{"formula": "C21H21NO", "sg": "P1", "xc": "r2SCAN+rVV10", "hole mass along the a-axis [m_0]": 3.6}
{"formula": "Cm2O2S", "sg": "P-3m1", "xc": "r²SCAN", "magnitude of e²qQ/h at the S site [MHz]": 2.30, "maximum sulfur nuclear quadrupole resonance (NQR) frequency [MHz]": 1.15}
{"formula": "Bi3CmRu4O14", "sg": "R-3m, #166", "xc": "r²SCAN", "Cm local moment m_Cm [μB]": 6.26}
{"formula": "SnPdNiTi", "sg": "F-43m, #216", "xc": "r²SCAN", "E_f [eV/atom]": -0.47}